Simulation summary

DFT (r2SCAN) run on La2AuP2O (C2/m), (20-3) surface, ending in P over O finished: work function = 3.5 eV
DFT (r2SCAN) run on strontium iridium boride (SrIr₂B₂) (#70), (010)-oriented surface, B termination above SrIr₂ finished: work function = 4.0 eV
DFT (r2SCAN) run on Pr-Mn-Sn compound Pr₃Mn₄Sn₄ (#71), (100)-oriented surface, Pr₃Mn₄Sn₄ termination above Pr₃Mn₄Sn₄ finished: work function = 3.9 eV
DFT (r2SCAN) run on half-Heusler ScAuSn (#216), (100)-oriented surface, a half-occupied layer of Au termination above ScSn finished: work function = 3.9 eV
DFT (r2SCAN) run on Nb₃SiC (#63), (100)-oriented surface, Nb₃SiC termination above Nb₃SiC finished: work function = 3.6 eV
DFT (r2SCAN) run on titanium sulfide (Ti₃S₄) (#176), (101̄0)-oriented surface, Ti termination above S finished: work function = 3.6 eV
DFT (r2SCAN) run on Y-Ir-Al compound Y₁₀IrAl₃ (#194), (0001)-oriented surface, Y termination above 3 Y finished: work function = 3.1 eV
DFT (r2SCAN) run on Gd-V-Al compound GdV₂Al₂₀ (#227), (110)-oriented surface, 4.5 Al (out of 5 Al) termination above 2 Al finished: work function = 4.1 eV
DFT (r2SCAN) run on La-Ni-Zn compound La₃Ni₃Zn (#63), (010)-oriented surface, 2 La termination above Ni finished: work function = 2.2 eV
DFT (r2SCAN) run on lanthanum iridium oxide (La₅Ir₂O₁₂) (#12), (001)-oriented surface, a half-occupied layer of Ir termination above 2 O finished: work function = 5.3 eV
DFT (r2SCAN) run on TiW3N4 (Pm-3m), (310) surface, ending in TiWN2 over W2N2 finished: work function = 3.8 eV
DFT (r2SCAN) run on calcium copper phosphide (Ca₂Cu₆P₅) (#139), (107)-oriented surface, Cu termination above CuP finished: work function = 4.2 eV
DFT (r2SCAN) run on MnIr3Al4 (Pmmm), (011) surface, ending in half a plane of MnAl over IrAl finished: work function = 4.1 eV
DFT (r2SCAN) run on Sc₂O₂Te (#139), (103)-oriented surface, O termination above Sc₂Te finished: work function = 3.9 eV
DFT (r2SCAN) run on barium silicide (Ba₄Si₂₃) (#223), (100)-oriented surface, Ba₃Si₆ termination above 2 Si finished: work function = 2.9 eV
DFT (r2SCAN) run on C14 SrMg2 (P63/mmc), (10-11) surface, ending in Sr over Sr and 2 Mg finished: work function = 2.4 eV